Calculated properties

Q: What does EV93 give for Br<sub>3</sub>K<sub>2</sub>Rb (space group P-3m1, No. 164)?
A: The hole effective mass m<sub>h</sub>* harmonically averaged over directions is 1.646 mₑ.